At the r²SCAN+D4 level, a neutral Li interstitial in Cd5ZnS3Se3 in P3m1 (48-atom cell) shows a theoretical widest gap near the Fermi level of 1.301 eV and a theoretical gap between filled and empty levels of 0.000 eV.

According to r2SCAN, a Ga dopant on a Si site (site 3 of 6) in SiGe in Pm (on 1 of 12 sublattice sites) has a theoretical widest gap near the Fermi level of 0.594 eV and a theoretical gap between filled and empty levels of 0.000 eV. Experiment gives Si0.5Ge0.5 (alloy, amorphous) an optical gap of 1.45 eV (film, hydrogenated a-Si,Ge:H, about 50 at.% Ge, glow discharge, Tauc plot).

At the HSE06@PBE level, Cd substituting for Na in NaLi7O4 in P-43m (1 in 4) shows a theoretical widest gap near the Fermi level of 3.807 eV, a theoretical gap between filled and empty levels of 0.867 eV, a net spin moment of the cell of 0.987 μB and a largest spin moment on one atom of 0.125 μB.

At the HSEsol level, CdSc₂S₄ in I-4 shows a theoretical widest gap near the Fermi level of 3.392 eV and a theoretical gap between filled and empty levels of 3.392 eV. When CdSc2S4 (spinel, Fd-3m) is measured, the optical gap is 2.3 eV (optical absorption).

According to PBE, a neutral vacancy on the Sn sublattice (site 2 of 2) in HfSn₂GeO₈ in Pm (supercell of 24 atoms) (remark: doubtful: the moment doesn't fit the electron count, so bands are partly filled on this k-mesh) has a theoretical widest gap near the Fermi level of 1.639 eV and a theoretical gap between filled and empty levels of 0.000 eV.

According to PBEsol, a Mg dopant on an Ag site (site 1 of 3) in Li₃Ag₃Cl₅Br in P3m1 (on 1 of 9 sublattice sites) has a theoretical widest gap near the Fermi level of 1.436 eV and a theoretical gap between filled and empty levels of 0.000 eV.

At the mBJ level, w-boron nitride in P6₃mc shows a theoretical widest gap near the Fermi level of 6.689 eV and a theoretical gap between filled and empty levels of 6.689 eV. When BN (phase not stated) is measured, the band gap is 6.4 eV (300 K, indirect).

According to HSE06, a N dopant on an O site in α-quartz germania (16.7% N doping) (remark: doubtful) has a theoretical widest gap near the Fermi level of 2.967 eV. In experiments on undoped GeO2 (hexagonal, quartz type, P3121), the band gap is 6.6 eV.

According to r2SCAN, a N dopant on an O site (next to 1 W) in tungsten(VI) oxide in P-42₁m (8.33% N doping) has a theoretical widest gap near the Fermi level of 0.503 eV and a theoretical gap between filled and empty levels of 0.503 eV. Experiment gives undoped WO3 (P21/c) a band gap of 2.8 eV (approximate).

According to PBE+U, a Ga dopant on a Mn site in manganese(II) selenide in R-3m (on 1 of 14 sublattice sites) has a theoretical widest gap near the Fermi level of 0.802 eV and a theoretical gap between filled and empty levels of 0.000 eV. Experimentally, undoped MnSe (NaCl type, Fm-3m) has a band gap of 2.5 eV.

According to mBJ, Sn3Ge3N8 in R3 has a theoretical widest gap near the Fermi level of 1.569 eV and a theoretical gap between filled and empty levels of 1.569 eV.

At the r2SCAN level, GeSi₉ in I-4 shows a theoretical widest gap near the Fermi level of 0.774 eV and a theoretical gap between filled and empty levels of 0.774 eV.

According to r2SCAN, Cd4ZnS3Se2 in Cm has a theoretical widest gap near the Fermi level of 1.048 eV and a theoretical gap between filled and empty levels of 1.048 eV.

According to LDA, Te substituting for Se in a sheet of InGaSSe (1 in 9) has a theoretical widest gap near the Fermi level of 1.030 eV and a theoretical gap between filled and empty levels of 1.030 eV.

According to rSCAN, a neutral Mg-on-Sn antisite in Mg2SnSiO6 in R3 (40-atom cell) has a theoretical widest gap near the Fermi level of 4.140 eV and a theoretical gap between filled and empty levels of 0.000 eV.

According to PBEsol, GeSi2N4 in Pm has a theoretical widest gap near the Fermi level of 3.663 eV and a theoretical gap between filled and empty levels of 3.663 eV.